Calculated properties

| compound | system | functional | remark | vertical optical emission energy, defect to valence band, charge -1 before capture [eV] |
|---|---|---|---|---|
| monoclinic hafnium oxide | C_O-V_O associate, 4-fold Hf-coordinated O site (mean distance 2.20 Å) and 3-fold Hf-coordinated O site (mean distance 2.08 Å), total magnetic moment 0 μB for q = 0 and 1 μB for q = -1 | r²SCAN | the host also self-traps holes; such energies were too low in their lab check | 2.70 |